Simulation summary

MACE-MPA-0 (machine-learned potential) gives CoCu2Al (space group R3m) a wavenumber of the lowest-lying optical phonon at the Brillouin zone centre (negative if imaginary) of 86.93 cm-1.